{"compound": "missing N atom near the interface of a Si4O5N2 film on Si(001)", "system": "1.7 Å into the amorphous Si4O5N2 from interface 1, at a site bonded to 3 Si", "method": "HSE", "remark": "one site in one model; not converged with the cell's size; this method missed its lab check", "E(+1/-1) − E_V, with E_V of Si [eV]": 0.77, "CTL (+1/-1) depth below the Si CBM [eV]": 0.36, "ε(+1/-1) − E_VBM, a-Si4O5N2 [eV]": 3.21, "thermodynamic transition level (+1/-1), energy below the conduction band minimum of amorphous Si4O5N2 [eV]": 2.79}
{"compound": "thermal ALD of CuAl2 on Al-terminated θ-CuAl2(001) from Cu(dmap)2, then Al(CH3CH(CH2)CH3)3", "system": "doses: 10 Pa for 2 s then 100 Pa for 10 s, with 5 s purges, dmap: 1-dimethylamino-2-propoxide", "method": "a mean-field microkinetic model on r2SCAN+rVV10//rev-vdW-DF2 (worse than guessing on published processes)", "remark": "this model missed its lab check; the precursor already loosens a ligand as it lands; the model has no sink for the precursor's carbon, so any that stays limits growth; saturation is unsure, as dense layers rebuild the surface; no growth of CuAl2, with solid Al2O3 favoured; that may be false, as this functional puts deposition too far uphill; the co-reactant alone keeps depositing its own metal", "net Al deposition per ALD cycle at 100 °C [atoms/nm²]": 0.00, "net Cu deposition per ALD cycle at 100 °C [atoms/nm²]": 0.00, "net Al deposition per ALD cycle at 200 °C [atoms/nm²]": 0.00, "net Cu deposition per ALD cycle at 200 °C [atoms/nm²]": 0.00, "net Al deposition per ALD cycle at 300 °C [atoms/nm²]": 0.00, "net Cu deposition per ALD cycle at 300 °C [atoms/nm²]": 0.00}
{"compound": "amorphous Ta2O5 with 4.7×10¹⁴ OH/cm²", "system": "reaction O-H* + MoO2Cl2 → O-MoO2Cl* + HCl, 1.27 nm² cell", "method": "HSE06-D3(BJ)//r2SCAN+rVV10", "remark": "not checked against measurements; one patch of a glass that a learned potential made; other bonds change too; the slab has a lower form", "reaction energy to the adsorbed products, relative to the separated reactants [eV]": -1.43, "reaction energy from the separated reactants to the separated products [eV]": -1.05, "energy cost of desorbing the volatile by-product [eV]": 0.38}
{"compound": "cubic Ir", "space_group": "Fm-3m", "system": "Ti_Ir–O_Ir pair (with O off-center), 108-site supercell, 4.29 Å apart, on lattice sites 4.72 Å apart, sharing 1 host neighbour, O beside 3 Ir", "method": "RPBE on rescaled r2SCAN geometries", "remark": "the same calculation in r2SCAN missed its lab check on indium's pairs in Cu and Ag; may include binding to the vacancy beside O; the interaction reaches far, so further shells and periodic images may matter", "binding energy E_b (positive values indicate an attractive interaction) [eV]": 0.043}
{"compound": "adsorbed CH3CCH species on the N-terminated (10-11) facet of ε-phase TaN", "method": "RPBE//rev-vdW-DF2", "remark": "the same calculation in rev-vdW-DF2 missed its lab check on binding energies", "G_ads (harmonic), 10 Pa, 200 °C [eV]": -1.12, "G_ads (harmonic), 10 Pa, 300 °C [eV]": -0.85, "G_ads (harmonic), 10 Pa, 400 °C [eV]": -0.57}
{"compound": "AlI3* dissociation to AlI2* and I* on the Al/Ni-terminated NiAl(110) surface at a preadsorbed Al coverage of 12.8 nm⁻²", "system": "0.94 nm² cell", "method": "rev-vdW-DF2", "remark": "this method missed its lab check on clean surfaces' barriers; the clean surface's value is doubtful", "transition-state energy relative to that on the clean surface, both referenced to the gas phase [eV]": 0.53}
{"compound": "CH3CH adsorbed on Si-terminated ZrSi2(021) (axes c < a < b)", "method": "r2SCAN+rVV10//rev-vdW-DF2", "remark": "the same calculation in rev-vdW-DF2 missed its lab check", "formation energy referenced to gas-phase CH4 and H2 [eV]": 1.29}
{"compound": "orthorhombic HfSi", "space_group": "Pnma", "system": "Hf_Si-V_Si pair", "method": "RPBE + transition-state theory with r2SCAN vibrations", "remark": "the same calculation in r2SCAN missed its lab check on diffusion in compounds", "log10 D_d ∥ b (defect diffusivity in cm²/s, T = 300 °C)": -18.1}
{"compound": "splitting of chemisorbed CH4 into adsorbed CH3 and a hydrogen adatom on Si-terminated MoSi2(112) with the tetragonal structure", "method": "rev-vdW-DF2", "remark": "this method missed its lab check", "forward activation barrier from the adsorbed reactant [eV]": 1.44, "transition-state energy relative to the gas-phase reactant [eV]": 1.30}
{"compound": "bromine adatom on the (111) face of Al3Sc with both aluminum and scandium in the terminating layer", "method": "RPBE//rev-vdW-DF2", "remark": "the same calculation in rev-vdW-DF2 missed its lab check", "binding energy to the surface (negative if bound) [eV]": -3.03, "formation energy referenced to gas-phase HBr and H2 [eV]": -1.44}
{"compound": "ZrCl4(ads) on clean Cu(100)", "system": "coverage 0.99 per nm², intact", "method": "r2SCAN+rVV10", "d_min(Zr_ads-Cu_surf) [Å]": 2.42, "d_min(Cl_ads-Cu_surf) [Å]": 2.39, "largest-magnitude change in Zr-Cl bond length on adsorption (signed) [Å]": 0.162}
{"compound": "gas-phase dissociative electron attachment e⁻ + CH2C≡CH → CHCCH⁻ + H", "system": "parent molecule: propargyl radical", "method": "ωB97M-V//ωB97X-D3(BJ)", "remark": "not checked against measurements", "thermochemical onset at 0 K [eV]": 3.05}